Calculated properties

crystal	case	functional	remark	base-10 logarithm of the TiN(100)-to-Si3N4 uptake rate ratio at 250 °C	base-10 logarithm of the TiN(100)-to-Si3N4 uptake rate ratio at 350 °C
uncovered TiN(100) vs. amorphous Si3N4 functionalized with NH2 at 4.3/nm² and NH at 4.3/nm²	initial uptake of (2,4-dimethylpentadienyl)(ethylcyclopentadienyl)ruthenium after the inhibitor pyridine (100 Pa; a layer with a one-molecule gap in each cell wherever it stays), 10 Pa precursor partial pressure	transition-state theory on r2SCAN+rVV10 (no better than guessing on published processes)	this method missed its lab check on sticking probabilities; first steps on ideal surfaces, not a film's selectivity; one patch of a glass that a learned potential made; the slab has a lower form; this approach missed its lab check on selectivity; uptake on Si3N4 may be too low; uptake on TiN(100) may be too low	-44.2	-38.1